Computed values

[PBEsol] Ta3Br8, sheet: E_f = -1.01 eV per atom